First-principles data

[r2SCAN+rVV10 shifted to the HSE06 gap] BaLa2Te4 [Cmcm]: refractive index n along [100] at λ = 589 nm = 3.13, index of refraction for b-polarized light (589 nm) = 3.11, refractive index along the c axis at 589 nm = 3.06
[r2SCAN shifted to the HSE06 gap] K3Sr(CO3)(PO4) [P21/m]: index of refraction for b-polarized light (589 nm) = 1.52, refractive index n at 13° from [100] (λ = 589 nm) = 1.57, refractive index at 12° from [001] at a wavelength of 589 nm = 1.58
[r2SCAN shifted to the HSE06 gap] BiSnTaO6 [P-31c]: refractive index perpendicular to the c axis at 589 nm = 2.28, refractive index along the c axis at 589 nm = 2.24
[r2SCAN shifted to the HSE06 gap] Ag3SbF12 [P-1]: refractive index along the c axis at 589 nm = 2.73, refractive index n at 37° from [100] (λ = 589 nm) = 1.97, refractive index n at 39° from [010] (λ = 589 nm) = 2.26
[r2SCAN+rVV10 shifted to the HSE06 gap] AgHgCl [Pmn21]: refractive index n along [100] at λ = 589 nm = 1.04, index of refraction for b-polarized light (589 nm) = 2.86, refractive index along the c axis at 589 nm = 1.68
[r2SCAN shifted to the HSE06 gap] YBi2ScO6 [R3]: refractive index perpendicular to the c axis at 589 nm = 2.33, refractive index along the c axis at 589 nm = 2.28
[r2SCAN shifted to the HSE06 gap] TlAsF4 [C2]: index of refraction for b-polarized light (589 nm) = 1.65, refractive index n along [100] at λ = 589 nm = 1.68, n(589 nm, E ⊥ ab) = 1.74
[r2SCAN shifted to the HSE06 gap] PbAlOsO6 [P312]: refractive index perpendicular to the c axis at 589 nm = 2.83, refractive index along the c axis at 589 nm = 2.76
[r2SCAN+rVV10 shifted to the HSE06 gap] trifluoromethyl iodide (CIF3) [Cmce]: refractive index n along [100] at λ = 589 nm = 1.57, index of refraction for b-polarized light (589 nm) = 1.72, refractive index along the c axis at 589 nm = 1.79
[r2SCAN shifted to the HSE06 gap] Ca2HgO2Br2 [C2/m]: index of refraction for b-polarized light (589 nm) = 1.96, refractive index at 51° from [001] at a wavelength of 589 nm = 1.98, refractive index n at 15° from [100] (λ = 589 nm) = 2.07
[r2SCAN+U shifted to the HSE06 gap] tavorite lithium iron fluorosulphate [P-1]: refractive index at 15° from [001] at a wavelength of 589 nm = 1.62, refractive index n at 56° from [100] (λ = 589 nm) = 1.63, refractive index n at 39° from [100] (λ = 589 nm) = 1.64
[r2SCAN+rVV10 shifted to the HSE06 gap] C15H24N2O4 [P1]: refractive index at 44° from [001] at a wavelength of 589 nm = 1.58, refractive index n at 24° from [010] (λ = 589 nm) = 1.72, refractive index n at 37° from [100] (λ = 589 nm) = 1.77
[r2SCAN shifted to the HSE06 gap] In3VO7 [Cmcm]: refractive index n along [100] at λ = 589 nm = 2.44, index of refraction for b-polarized light (589 nm) = 2.32, refractive index along the c axis at 589 nm = 2.73
[r2SCAN shifted to the HSE06 gap] LiBaBS3 [P21/c]: refractive index n at 28° from [100] (λ = 589 nm) = 2.05, index of refraction for b-polarized light (589 nm) = 2.26, refractive index at 54° from [001] at a wavelength of 589 nm = 2.30
[r2SCAN+rVV10 shifted to the HSE06 gap] V4MoSe10 [R3m]: refractive index perpendicular to the c axis at 589 nm = 4.14, refractive index along the c axis at 589 nm = 3.21
[r2SCAN+rVV10 shifted to the HSE06 gap] cuprous sulfate (Cu2SO4) [Fddd]: refractive index n along [100] at λ = 589 nm = 2.01, index of refraction for b-polarized light (589 nm) = 1.86, refractive index along the c axis at 589 nm = 1.95
[r2SCAN+rVV10 shifted to the HSE06 gap] YSb3Te6 [P21/m]: index of refraction for b-polarized light (589 nm) = 4.82, refractive index n at 31° from [100] (λ = 589 nm) = 4.86, refractive index at 12° from [001] at a wavelength of 589 nm = 5.31
[r2SCAN shifted to the HSE06 gap] MnThSe3 [Cmcm]: refractive index n along [100] at λ = 589 nm = 3.34, index of refraction for b-polarized light (589 nm) = 3.32, refractive index along the c axis at 589 nm = 3.30
[r2SCAN+rVV10 shifted to the HSE06 gap] C4H6NO5Rh [P21/c]: refractive index n along [100] at λ = 589 nm = 1.76, index of refraction for b-polarized light (589 nm) = 1.97, n(589 nm, E ⊥ ab) = 3.10
[r2SCAN+rVV10 shifted to the HSE06 gap] C24H24N2O12 [P-1]: refractive index n at 37° from [100] (λ = 589 nm) = 1.90, refractive index n at 48° from [010] (λ = 589 nm) = 2.09, refractive index n at 42° from [010] (λ = 589 nm) = 2.79
[r2SCAN shifted to the HSE06 gap] Tl2TiTe3O12 [C2]: refractive index at 55° from [001] at a wavelength of 589 nm = 2.06, index of refraction for b-polarized light (589 nm) = 2.06, refractive index n at 20° from [100] (λ = 589 nm) = 2.14
[r2SCAN shifted to the HSE06 gap] K3InPu2O9 [P-3m1]: refractive index perpendicular to the c axis at 589 nm = 2.36, refractive index along the c axis at 589 nm = 2.40
[r2SCAN shifted to the HSE06 gap+SOC] HgInGaTe4 [I-4]: refractive index perpendicular to the c axis at 589 nm = 3.93, refractive index along the c axis at 589 nm = 3.88
[r2SCAN+rVV10 shifted to the HSE06 gap] K2HoScTe4 [P2/m]: n(589 nm, E ⊥ ab) = 2.67, index of refraction for b-polarized light (589 nm) = 3.14, refractive index n along [100] at λ = 589 nm = 3.16